DFT results

1. Re5IrAl7 (space group I4mm, #107): PBEsol ΔHf -0.35 eV/atom
2. K4BeP2 (space group R-3m, #166): r2SCAN ΔHf -0.52 eV/atom
3. nitronium nitrate (nitrogen(V) oxide): r²SCAN+rVV10 shear modulus μ 11 GPa, elastic modulus 30 GPa
4. Zr4W3Re5 (space group Amm2, #38), (113) facet: r2SCAN surface energy per unit area 3.12 J m-2
5. BiMg2TaO6 (space group R3, #146): an optimally tuned hybrid (PBE-based) tuned short-range exact-exchange admixture 24.4 %, quadratic spread of the Wannier function used to tune the functional 1.02 Å²
6. Ag2CdO(CO3) (space group Pmma, #51): r²SCAN+rVV10 magnetic moment per atom 0.00 μB/atom
7. La2NiSi (space group Pmmn, #59): r2SCAN density ρ 6.28 g cm⁻³, energy relative to competing phases -14 meV per atom, crystal binding energy relative to isolated atoms 4.91 eV/atom, DOS(EF) 0.54 per eV per atom
8. ZnIn2SnN4 (space group Pc, #7): r²SCAN+rVV10 magnetic moment per atom 0.00 μB/atom
9. Mn6Ni5CuAl4 (space group R3m), (11-23) surface: r2SCAN surface energy per unit area 1.87 J m-2
10. Li2ZnPtTi2O8 (space group P212121, #19): r2SCAN magnetic moment per atom 0.00 μB/atom
11. Ta3NbHg (space group P4/nmm, #129), no spin: r2SCAN theoretical band-gap energy 0.00 eV
12. SrYMgTaO6 (space group P-1): r2SCAN theoretical band-gap energy 4.78 eV
13. TiSi5O12 (space group P2, #3), H_i defect: the study of a defect (r²SCAN, against HSE06's band edges) defect formation energy (DFE) with EF at the center of the band gap, under defect-favoring growth conditions 0.91 eV
14. TiAs2O5 (space group P-421m): HSE06 cell volume per atom 24.7 Å3/atom
15. Cu3AuAl4O8 (space group R-3m): r2SCAN cell volume per atom 10.2 Å3/atom
16. In2Se2S (space group I41/amd, #141): r²SCAN+rVV10 shear modulus μ 15 GPa, elastic modulus 42 GPa